[r2SCAN+rVV10] a free-standing (100) film of 8 cation layers cut from polar orthorhombic (Pca21) HfO2, polar axis c, with 2 H2O taken up on each face per 25 Å² cell (remark: not checked against measurements): change from the bulk in the spacing between cation layers 1 and 2 (counted from the surface, mean of both faces) = 0.9 %, change from the bulk in the spacing between cation layers 2 and 3 (counted from the surface, mean of both faces) = 0.2 %, change from the bulk in the spacing between cation layers 3 and 4 (counted from the surface, mean of both faces) = 0.1 %, change from the bulk in the spacing between cation layers 4 and 5 (counted from the surface, mean of both faces) = 0.1 %
[r2SCAN+rVV10] free-standing (010) slab of polar orthorhombic (Pca21) Hf0.5Zr0.5O2 with 12 cation layers, polar axis c, Hf and Zr in alternate planes, bare (remark: this method missed its lab check): change from the bulk in the spacing between cation layers 1 and 2 (counted from the surface, mean of both faces) = -3.4 %, change from the bulk in the spacing between cation layers 2 and 3 (counted from the surface, mean of both faces) = 0.2 %, change from the bulk in the spacing between cation layers 3 and 4 (counted from the surface, mean of both faces) = -0.4 %, change from the bulk in the spacing between cation layers 4 and 5 (counted from the surface, mean of both faces) = 0.0 %, change from the bulk in the spacing between cation layers 5 and 6 (counted from the surface, mean of both faces) = -0.1 %, change from the bulk in the spacing between cation layers 6 and 7 (counted from the surface, mean of both faces) = 0.0 %
[r2SCAN+rVV10] (100)-oriented freestanding β-Ga2O3 (C2/m) film 6 cation layers thick, indexed on a 12.2 × 3.0 × 5.8 Å cell, bare (remark: this method missed its lab check): change from the bulk in the spacing between cation layers 1 and 2 (counted from the surface, mean of both faces) = -0.1 %, change from the bulk in the spacing between cation layers 2 and 3 (counted from the surface, mean of both faces) = -1.1 %, change from the bulk in the spacing between cation layers 3 and 4 (counted from the surface, mean of both faces) = -0.1 %
[r2SCAN+rVV10] unsupported (001) nanosheet comprising 8 cationic layers of m-ZrO2 (P21/c), with 2 H2O taken up on each face per 27 Å² cell (remark: not checked against measurements): change from the bulk in the spacing between cation layers 1 and 2 (counted from the surface, mean of both faces) = 1.0 %, change from the bulk in the spacing between cation layers 2 and 3 (counted from the surface, mean of both faces) = 0.0 %, change from the bulk in the spacing between cation layers 3 and 4 (counted from the surface, mean of both faces) = 0.1 %, change from the bulk in the spacing between cation layers 4 and 5 (counted from the surface, mean of both faces) = -0.1 %
[r2SCAN+rVV10] a free-standing (001) film of 6 cation layers cut from θ (C2/m) Al2O3, indexed on a 11.8 × 2.9 × 5.6 Å cell, 2×1 cell, with 1 H2O taken up on each face per 34 Å² cell (remark: not checked against measurements): change from the bulk in the spacing between cation layers 1 and 2 (counted from the surface, mean of both faces) = 0.5 %, change from the bulk in the spacing between cation layers 2 and 3 (counted from the surface, mean of both faces) = 0.1 %, change from the bulk in the spacing between cation layers 3 and 4 (counted from the surface, mean of both faces) = 0.0 %
[r2SCAN+rVV10] freestanding anatase-phase (I41/amd) TiO2 nanosheet with (100) faces and 6 cation layers, bare (remark: this method missed its lab check): change from the bulk in the spacing between cation layers 1 and 2 (counted from the surface, mean of both faces) = -16.0 %, change from the bulk in the spacing between cation layers 2 and 3 (counted from the surface, mean of both faces) = 14.4 %, change from the bulk in the spacing between cation layers 3 and 4 (counted from the surface, mean of both faces) = -12.4 %
[r2SCAN+rVV10] a free-standing (111) film of 5 cation layers cut from cubic (fluorite, Fm-3m) CeO2, with 1 × (O replaced by 2 F) on each face per 51 Å² cell (remark: not checked against measurements): change from the bulk in the spacing between cation layers 1 and 2 (counted from the surface, mean of both faces) = -0.3 %, change from the bulk in the spacing between cation layers 2 and 3 (counted from the surface, mean of both faces) = 0.1 %